triclinic GdIn11Ge6Te35Se (P1) was studied in r2SCAN+rVV10, where its bulk modulus B equals 12 GPa.

Within the study of a defect (r2SCAN, against HSE06's band edges), arsenic on the silicon site (As_Si) in tetragonal CdZnSi2P4 (I-4) is found to have a defect formation enthalpy at mid-gap E_F under the growth conditions most favourable to the defect of 1.16 eV.

monoclinic Li2WO2(OH)4 (C2/m) was studied in HSE06, where its theoretical band gap equals 4.2 eV.

Within r2SCAN, tetragonal BaAgZrSbO6 (P4/nmm) is found to have a heat of formation of -2.4 eV atom⁻¹.

The (001) surface of γ-CaP2O6 (Cc) was studied in r2SCAN, where its surface energy γ equals 0.5 J/m^2.

orthorhombic In(SeO4)(OH) (Pnma) was studied in r2SCAN, where its net spin moment equals 0.0 μB/atom.

The (101) facet of tetragonal CuMg2AlTe4 (I-4) was studied in r2SCAN+rVV10, where its surface energy γ equals 0.6 J/m^2.

trigonal Y18HfMo5O36 (P-3) was studied in r2SCAN+U, where its bulk modulus B equals 157 GPa.

rhombohedral Ba2Ag3C8 (R-3m) was studied in r2SCAN+rVV10, where its net spin moment equals 0.0 μB/atom.

Within r2SCAN, monoclinic Li2Mg3Hg3SiS9 (Cm) is found to have a heat of formation of -1.0 eV atom⁻¹.

Within r2SCANh, triclinic Au2In22Ge9S44 (P-1) is found to have a heat of formation of -0.5 eV atom⁻¹.

monoclinic Ba7Bi8GeCl40 (P2) was studied in HSEsol, where its atomic volume equals 35 Å³/atom.

The (01-18) surface of GdCu5In (R-3m) was studied in r2SCAN, where its work function φ equals 4.1 eV.

The (201) surface of Pt3Ag2Au4 (Cm) was studied in r2SCAN, where its surface energy γ equals 1.3 J/m^2.

Within r2SCAN, α-LiAlO2 (R-3m) is found to have a D_calc of 3.41 g/cm³ and an energy relative to the most stable decomposition products of -80 meV per atom. Experimentally, it has a density of 3.41 g/cm³ (α).

Within HSE06, trigonal NiAs2O6 (P-31m) is found to have a theoretical smallest valence-to-conduction band separation at the same k-point of 5.23 eV, a D_calc of 5.78 g/cm³ and an energy relative to the most stable decomposition products of -44 meV per atom.

Within a learned potential, on a structure that the potential relaxed and DFT didn't, cubic CsSc15C10 (Im-3m) is found to have a volume of the MLFF-optimized structure without DFT optimization of 16.43 Å³/atom, a MLFF formation energy E_form of the MLFF-optimised structure without DFT re-optimisation of -0.463 eV atom⁻¹ and a MLP-predicted formation energy with respect to competing phases for a structure relaxed by the MLP only, without DFT of 135 meV per atom.

Within r2SCAN, EuLu6ZrMo12O48 (P1) (remark: the magnetic order is undecided) is found to have a net spin moment of 0.1 μB/atom.

inverse spinel magnesium indium oxide (P4_122) was studied in r2SCAN, where its net spin moment equals 0.0 μB/atom.

monoclinic RbBiO3 (C2/m) was studied in r2SCAN+rVV10, where its bulk modulus B equals 33 GPa.

Within HSE06, rhombohedral Na4In2Te3 (R-3m) is found to have a theoretical smallest valence-to-conduction band separation at the same k-point of 1.62 eV and a theoretical band gap with SOC of 1.48 eV.

CuNb3O8 (Cmcm) was studied in r2SCAN, where its D_calc equals 3.93 g/cm³, its energy relative to the most stable decomposition products equals 53 meV per atom and its E_coh equals 6.37 eV atom⁻¹.

Within r2SCAN, K2Pt3Ge3 (Cmcm) is found to have an atomic volume of 24 Å³/atom.

A neutral vanadium vacancy (Vac_V) in monoclinic VSiO3 (C2/c) was studied in r2SCAN+U, where its change in total cell magnetization due to one vacancy equals 1 μB.